Simulation summary

- tetragonal Pt4AgZn5 in P4/mmm, #123, neutral V_Pt (site 2 of 2), supercell of 40 atoms: r²SCAN+SOC D(E) averaged from about 0.4 eV below to about 0.4 eV above E_F 0.239 states/eV per atom
- alpha″-Fe8N, (101) surface, t_film = 4.1 Å: HSE D(E) averaged from about 0.2 eV below to about 0.2 eV above E_F 0.350 states/eV per atom, electron spin polarization in an energy window around E_F -61.58 %, max. atomic spin moment m_s 3.175 μB
- triclinic CuClI in P-1, #2: PET-MAD-S 1.6 (machine-learned potential) formation energy -0.52 eV per atom
- monoclinic Sc3AsSe2 in C2/m, #12, (010) surface, t_film = 11.5 Å: vdW-DF2 (remark: doubtful: it includes the strain energy of another functional's geometry) specific surface energy 1.03 J m-2
- Fe4Si7Ge in Imm2: optPBE-vdW (remark: doubtful: the gap is so narrow that the bands may be inverted) hole eff. mass (directional harmonic avg.) 0.268 m_0
- monoclinic Pt2Cu3 in C2/m, #12, neutral V_Cu (site 2 of 2), supercell of 30 atoms: GGA-PBEsol D(E) averaged from about 0.4 eV below to about 0.4 eV above E_F 0.672 states/eV per atom
- Zr2TiNbN4 in P-6m2, (11-20) surface, 4.6 Å film: HSE D(E) averaged from about 0.2 eV below to about 0.2 eV above E_F 0.556 states/eV per atom
- tetragonal LaAg2Si2 in I4/mmm, #139, (100) surface, t_film = 4.3 Å: HSE (remark: doubtful: it includes the strain energy of another functional's geometry) specific surface energy 1.29 J m-2
- TiCoGe in P31m, Bi substituting for Co, 1 in 9: GGA-PBEsol lattice parameter along the a axis 6.219 Å, c 3.671 Å, doped-site bond distance d_avg, averaged over the 12 nearest neighbours 2.836 Å, change in cell volume per atom 4.868 %
- Y3PdIn2Al3 in P-62m, (10-10) surface, 6.2 Å film: r²SCAN WF 3.45 eV
- tetragonal Cs2Ga3 in I4/mmm, #139: PET-MAD-S 1.6 (machine-learned potential) bulk modulus B 23 GPa
- tetragonal Ti5Co4Cu in P4/mmm, #123, (110) surface, t_film = 8.3 Å: GGA-PBEsol specific surface energy 1.95 J m-2